First-principles data

formula, space group, method, rms displacement along one axis at 0 K (Y) [Å], rms displacement along one axis at 0 K (Zr) [Å], rms displacement along one axis at 0 K (O) [Å]
Y4Zr3O12, "P1, triclinic", r²SCAN, 0.034, 0.033, 0.055